First-principles data

At the r²SCAN+U level, FeTiO₃F (Cc) shows a G of 81 GPa and an E-modulus of 211 GPa.
According to DFT-r2SCAN, Mn₄Cu₂Au₂N (I4/mmm) has a G of 61 GPa and an E-modulus of 157 GPa.
At the DFT-r2SCAN level, MgZn₇Co₁₆S₃₂ (P4̄3m) shows a G of 60 GPa and an E-modulus of 154 GPa.
According to DFT-r2SCAN, CuAu₂O₄ (Fddd) has a G of 31 GPa and an E-modulus of 84 GPa.
At the DFT-r2SCAN level, ZnCr2TiN2 (P63/mmc) shows a G of 119 GPa and an E-modulus of 287 GPa.
At the DFT-r2SCAN level, Ni₃Pd₃Si₂B (P6̄2m) shows a G of 66 GPa and an E-modulus of 180 GPa.
According to DFT-r2SCAN, Mn₂ZnGaGe₂ (P4mm) has a G of 52 GPa and an E-modulus of 125 GPa.
According to DFT-r2SCAN, LaYRhAl₄Si₂ (I4mm) has a G of 63 GPa and an E-modulus of 154 GPa.
At the r²SCAN+rVV10 level, CsBiMn₄Te₃ (Amm2) shows a G of 10 GPa and an E-modulus of 25 GPa.
At the r²SCAN+U level, Ca₂Cu₃Mn₃Ti₂Tc₆O₂₄ (P1) shows a G of 96 GPa and an E-modulus of 250 GPa.
According to r²SCAN+U, NiIrO₄ (Cmmm) has a G of 87 GPa and an E-modulus of 226 GPa.
At the DFT-r2SCAN level, Sc₆V₆C₂NH (Ima2) shows a G of 43 GPa and an E-modulus of 110 GPa.